Calculated properties

| Formula | System | Functional | Remark | Quadrupole coupling C_Q of ¹⁷O [MHz] | Field-gradient asymmetry η |
|---|---|---|---|---|---|
| amorphous InGaZnO4 | O atom (bonded to 1 In, 1 Ga and 1 Zn at 1.80 to 2.06 Å), defect-free, quenched sample 3 | r2SCAN meta-GGA | such values missed their lab check; a learned potential made the glass | 5.57 | 0.34 |